Within HSE06, Co_Ba in rhombohedral barium titanate (atoms exchanged with reservoirs of the pure elements) (remark: a hybrid suits this metal reservoir poorly; not checked against measurements) is found to have a formation energy with Fermi level in mid gap of 4.74 eV, a most stable charge with Fermi level in mid gap of 0.00 e, a formation energy with Fermi level at valence band top (charge +3) of 1.33 eV, a formation energy with Fermi level at valence band top (charge 0) of 4.74 eV and a formation energy with Fermi level at valence band top (charge -1) of 8.60 eV.

A recoiling S atom in WS2 (2H polytype, bonded to 3 W, 150-atom cell at 0 K, at r2SCAN+rVV10's lattice, kicked along [-1 0.04 0.96 0.42], 4° from pointing at a bonded neighbour, on a line that passes 0.2 Å from the W atom 2.4 Å ahead, one trajectory after a recoil of 17.2 eV) was studied in r²SCAN (remark: not checked against measurements), where its potential energy over the perfect crystal's (at the trajectory's highest frame) equals 15.04 eV.

Within HSE06 on r2SCAN+rVV10 geometries, Lu-doped tetragonal (P42/nmc) HfO2 with Lu on 6.25% of cation sites and compensating vacancies on 1.56% of O sites (lattice-matched to the polar phase's (111) plane under +2% biaxial strain, own minimum-energy orientation, cation disorder from a single Hf30Lu2O63 SQS) (remark: the same calculation in r2SCAN+rVV10 missed its lab check; the tetragonal cell is distorted, and is tetragonal only on average) is found to have an energy relative to the polar Pca21 film of 20.8 meV per formula unit.

gaseous CuO(hfac) (hfac: hexafluoroacetylacetonate) was studied in PBE0-D3(BJ)//ωB97X-D3(BJ) (remark: the singlet is spin-contaminated, so the true gap may be twice this), where its energy of the singlet relative to the triplet equals 24.1 kJ/mol.

Within HSE06 on r2SCAN geometries, Si substituting for P at the In core of the Lomer edge dislocation in cubic indium phosphide (InP) in F-43m (Burgers vector 1/2⟨110⟩, line along ⟨110⟩, glide plane (001), core structure: 5/7 ring, one defect per 16.7 Å of line) (remark: not checked against measurements; the crystal between the cell's cores is strongly sheared) is found to have a most stable charge state (at the core, Fermi level at mid-gap) of 1 e, a most stable charge state (in the bulk, Fermi level at mid-gap) of -1 e and a transition level above the bulk valence band (0/-1, in the bulk) of 0.14 eV.

gaseous ZnEt(NCO) (name: ethyl(isocyanato)zinc) was studied in binary-encounter-Bethe (BEB) theory on G0W0 levels//ωB97X-D3(BJ) (remark: not checked against measurements), where its total electron-impact ionization cross section at 12 eV equals 0.382 Å², its total electron-impact ionization cross section at 15 eV equals 1.45 Å², its total electron-impact ionization cross section at 20 eV equals 4.15 Å², its total electron-impact ionization cross section at 30 eV equals 8.29 Å², its total electron-impact ionization cross section at 50 eV equals 12.1 Å² and its total electron-impact ionization cross section at 70 eV equals 13.2 Å².

Within PBEsol + harmonic transition-state theory on rescaled r2SCAN geometries and vibrations, C_i migration in hexagonal vanadium disilicide (VSi2) in P6_222 (direction of maximum diffusivity, which lies in the (001) plane) (remark: not checked against measurements; reaching this path from the most stable site may cost more) is found to have a log10 of the diffusivity in m²/s (100 °C) of -21.0, a log10 of the diffusivity in m²/s (400 °C) of -14.5, a log10 of the diffusivity in m²/s (800 °C) of -11.4, an activation energy of diffusion (Arrhenius slope at 400 °C) of 1.09 eV and a log10 of the diffusion prefactor D0 in m²/s (400 °C) of -6.3.

CH4 adsorbed on Si-terminated IrSi(011) (axes b < a < c) precovered with 8.9 CH3 per nm² (1.57 nm² cell) was studied in rev-vdW-DF2 (remark: the layer rearranges into a lower form than its reference), where its C-H bond length within the adsorbate equals 1.10 Å.